Simulation summary

Crystal; Symmetry; Functional; Remark; Result
IrTiF₅; I4̄, no. 82; r2SCAN+U; -; "density ρ 5.12 g/cm3; signed distance to the hull of all other phases (positive above) 156 meV atom⁻¹"
VSCl; P2₁/m, no. 11; r2SCAN+rVV10; the magnetic order is undecided; magnetic moment per atom 0.67 Bohr magnetons per atom